First-principles data

compound & system & method & remark & result \\
\hline
reaction Ru(C2H5)(Cp)* → Ru(C2H5)* + (Cp)* on Ru(10-11) & - & rev-vdW-DF2 & this method missed its lab check; the barrier may be far too high, as the path may not begin at the reactant's lowest pose & Ea from the adsorbed reactant 0.70 eV \\
Si3H8_ads → SiH3SiH2SiH2_ads + H_ads on silicon-terminated tetragonal MoSi2(112) & - & optB88-vdW//rev-vdW-DF2 & the same calculation in rev-vdW-DF2 missed its lab check & Ea from the adsorbed reactant 0.39 eV; transition-state level on the energy profile, with the gas-phase reactant as zero -0.25 eV \\
N–O bond cleavage in adsorbed NO, leaving N* and O*, on Al3Ta(110) with Al termination & - & r2SCAN+rVV10//rev-vdW-DF2 & the same calculation in rev-vdW-DF2 missed its lab check & Ea from the adsorbed reactant 0.33 eV \\
breakup of surface-bound CH2N into surface-bound CH2 and N fragments on (021)-oriented, Si-terminated C49 TiSi2 (crystal axes chosen so that a < c < b) & - & RPBE//rev-vdW-DF2 & - & Ea from the adsorbed reactant 0.87 eV \\
SiH3OC(CH3)(CHC(CH3)(O))(ads) → SiH2OC(CH3)(CHC(CH3)(O))(ads) + H(ads) on Mo(321) & - & rev-vdW-DF2 & this method missed its lab check; a lower, chelated state may have been missed; it probably has a faster way to split & Ea from the adsorbed reactant 0.19 eV \\
reaction Rh(CH3CH(CH2)CH3)F* → RhF* + CH3CH(CH2)CH3* on Al/Rh-terminated RhAl(110) & - & RPBE//rev-vdW-DF2 & further bonds break past the saddle & Ea from the adsorbed reactant 0.73 eV \\
elementary step CH3N(CH)CH* + * → CH3NCH* + CH* on Ir(111) & - & optB88-vdW//rev-vdW-DF2 & the same calculation in rev-vdW-DF2 missed its lab check & Ea from the adsorbed reactant 0.96 eV \\
SiClI3* dissociation to SiI3* + Cl* on the NiSi(111) surface exposing both Ni and Si & - & rev-vdW-DF2 & this method missed its lab check; the path may rise further; a lower path, on which other bonds change too, may exist; only an estimate, as no saddle converged & Ea from the adsorbed reactant 0.36 eV; transition-state level on the energy profile, with the gas-phase reactant as zero -0.41 eV \\
reaction Rh(acac)(CO)* → Rh(acac)* + CO* on Si-terminated MnP-type RhSi(011) (axes b < a < c) & acac: acetylacetonate & optB88-vdW//rev-vdW-DF2 & the same calculation in rev-vdW-DF2 missed its lab check & Ea from the adsorbed reactant 0.95 eV \\
O2 dissociation (O2* → 2 O*) on Rh(111) with 3.0 preadsorbed CH2CHCH2 per nm² & in-plane cell area 1.01 nm² & RPBE//rev-vdW-DF2 & - & Ea from the adsorbed reactant 0.07 eV; transition-state energy relative to the separately adsorbed products 2.42 eV \\
CH3CHCHC* → CH2CHCHC* + H* on the Si-terminated CoSi2(111) surface & - & RPBE//rev-vdW-DF2 & - & Ea from the adsorbed reactant 1.22 eV \\
the reaction CH3C(CH2)CCH* → CH2C(CH2)CCH* + H* on Ru/Si-terminated CsCl-type RuSi(110) & - & optB88-vdW//rev-vdW-DF2 & the same calculation in rev-vdW-DF2 missed its lab check & Ea from the adsorbed reactant 1.34 eV; transition-state level on the energy profile, with the gas-phase reactant as zero -1.01 eV \\
surface reaction TiI4* → TiI3* + I* on the Al-terminated γ-TiAl(110) surface & - & rev-vdW-DF2 & this method missed its lab check; an adsorbed state has a lower form, perhaps behind a barrier; DFT didn't follow the whole path & Ea from the adsorbed reactant 0.13 eV \\
(CH3)3CNH* → (CH3)3CN* + H* on the Si-terminated TaSi2(10-12) surface & - & r2SCAN+rVV10//rev-vdW-DF2 & the same calculation in rev-vdW-DF2 missed its lab check & Ea from the adsorbed reactant 1.32 eV \\
dissociation of adsorbed Al(CH3)I into Al(CH3)* and I* on Al-terminated θ-CuAl2(001) & - & r2SCAN+rVV10//rev-vdW-DF2 & the same calculation in rev-vdW-DF2 missed its lab check & Ea from the adsorbed reactant 0.43 eV \\
CH3C(CH)O* → CH3C(C)O* + H* on Co(0001) & - & optB88-vdW//rev-vdW-DF2 & the same calculation in rev-vdW-DF2 missed its lab check & Ea from the adsorbed reactant 0.69 eV \\